Q: What does ωB97X-D3(BJ) give for gaseous Sn(hmds)⁻ (triplet, anion of: (bis(trimethylsilyl)amido)tin)?
A: The ZPE correction is 6.219 eV.

Q: What does ωB97X-D3(BJ) give for gaseous MoH2Cl⁻ (quintet, anion of: chlorodihydridomolybdenum)?
A: The ZPE correction is 0.286 eV.

Task: estimate the ωB97X-D3(BJ) result for gaseous MoOBr (name: bromooxomolybdenum).
Answer: ZPE correction 0.092 eV

Task: estimate the ωB97X-D3(BJ) result for gaseous GaCl3(py)⁻ (doublet, anion of: trichloro(pyridine)gallium).
Answer: ZPE correction 2.498 eV

Task: estimate the ωB97X-D3(BJ) result for gaseous SnMe(vinyl)⁻ (doublet, anion of: methyl(vinyl)tin).
Answer: ZPE correction 2.056 eV

Task: estimate the ωB97X-D3(BJ) result for gaseous SnCl3(OiPr) (name: trichloro(isopropoxo)tin).
Answer: ZPE correction 2.794 eV

Q: What does ωB97X-D3(BJ) give for gaseous Ta(NtBu)(NH2)2⁺ (singlet, cation of: diamido(tert-butylimido)tantalum)?
A: The ZPE correction is 4.876 eV.

Q: What does ωB97X-D3(BJ) give for gaseous 1-C4F8 (name: octafluoro-1-butene)?
A: The ZPE correction is 1.287 eV.

Task: estimate the ωB97X-D3(BJ) result for gaseous PtF3⁺ (triplet, cation of: platinum trifluoride) (remark: a ground state's spin is unsure).
Answer: ZPE correction 0.178 eV

Task: estimate the ωB97X-D3(BJ) result for gaseous In(OAc)⁻ (doublet, anion of: (acetato)indium).
Answer: ZPE correction 1.361 eV, lowest harmonic vibrational frequency 36 1/cm and harmonic wavenumber of the highest-frequency mode 3160 1/cm

Q: What does ωB97X-D3(BJ) give for gaseous Hguan (name: N,N'-diisopropyl-N'',N''-dimethylguanidine)?
A: The ZPE correction is 8.244 eV.

Task: estimate the ωB97X-D3(BJ) result for gaseous As(SH)⁻ (doublet, anion of: (sulfanyl)arsenic).
Answer: ZPE correction 0.234 eV

Task: estimate the ωB97X-D3(BJ) result for gaseous GeCl3(NH2)⁺ (doublet, cation of: aminotrichlorogermane).
Answer: ZPE correction 0.785 eV, lowest harmonic vibrational frequency 78 1/cm and harmonic wavenumber of the highest-frequency mode 3541 1/cm

Q: What does ωB97X-D3(BJ) give for gaseous GeHBr (name: bromogermylene)?
A: The ZPE correction is 0.186 eV.

Q: What does ωB97X-D3(BJ) give for gaseous Zr(OH)2⁻ (doublet, anion of: dihydroxozirconium)?
A: The ZPE correction is 0.651 eV and the harmonic wavenumber of the highest-frequency mode is 4046 1/cm.

Q: What does ωB97X-D3(BJ) give for gaseous Ru(allyl)I(CO) (name: (allyl)(carbonyl)iodoruthenium)?
A: The ZPE correction is 2.216 eV.